HSE06 at r2SCAN's lattice gives the S(C)–O(C) complex in cubic diamond (C) (Cs geometry, charge q = +1) an average O–C bond length over 2 bonds to the defect O of 1.386 Å and an average S–C bond length over 3 bonds to the defect S of 1.691 Å.